formula; space group; case; method; density of states within about 0.2 eV of the Fermi level [states/eV per atom]
tetragonal C2 Cr1 Mo1 Ta1 V1; P4mm; [110] axis strained uniaxially by +1%; MS2; 0.506
rhombohedral In4 Pt3; R3̄m; constrained to the Rh₃In₄ lattice; r²SCAN; 0.327